Q: What does TPSS give for a titanium atom occupying an indium lattice site in a sheet of InSbSe₃ (1 in 4)?
A: The work function Φ is 4.86 eV.

Q: What does PBEsol give for a neutral carbon interstitial defect in SrAgSi [#194] (24-atom cell)?
A: The density of states within about 0.4 eV of the Fermi energy is 0.615 states/eV per atom.